Q: What does r²SCAN+U shifted to the HSE06 gap give for clinopyroxene CaFeGe₂O₆?
A: The n(0) is 1.86, the optical permittivity ε_opt is 3.45, the n(589 nm) is 1.90, the long-wavelength birefringence is 0.056, the birefringence Δn at 589 nm is 0.066 and the threshold energy for direct absorption of 1 per micrometer is 3.69 eV.

Q: What does r²SCAN shifted to the HSE06 gap with spin–orbit coupling give for F₆HgSiTl₂ (No. 12)?
A: The n(0) is 1.91, the optical permittivity ε_opt is 3.65, the n(589 nm) is 2.00, the long-wavelength birefringence is 0.159, the birefringence Δn at 589 nm is 0.221 and the Abbe coefficient is 14.

Q: What does r²SCAN shifted to the HSE06 gap give for LiLaTiO4 (P4/nmm)?
A: The n(0) is 2.06, the optical permittivity ε_opt is 4.25, the n(589 nm) is 2.11, the long-wavelength birefringence is 0.027, the birefringence Δn at 589 nm is 0.020 and the Abbe coefficient is 30.

Q: What does r²SCAN+U shifted to the HSE06 gap give for SnV3O8 (Cm)?
A: The n(0) is 2.55, the optical permittivity ε_opt is 6.52, the n(589 nm) is 2.40, the long-wavelength birefringence is 0.319, the birefringence Δn at 589 nm is 0.651 and the threshold energy for direct absorption of 1 per micrometer is 1.34 eV.